Calculations on Lu₄(CN₂)₃Cl₆ [P1] with PBE yield a calculated band gap of 4.44 eV.